Crystal	Symmetry	Method	Electron effective mass for density of states calculations [m_0]	Conduction-band effective DOS at 300 K [cm^-3]	Energy offset of the second conduction band from the first [eV]	Hole effective mass [m_0]	Hole DOS mass m_dh [m_0]	Valence band effective density of states N_v at 300 K [cm^-3]
sodium lithium mercury fluoride (NaLiHg2F6)	R-3, rhombohedral	r²SCAN	0.54	1e+19	2.50	7.9	13	1.2e+21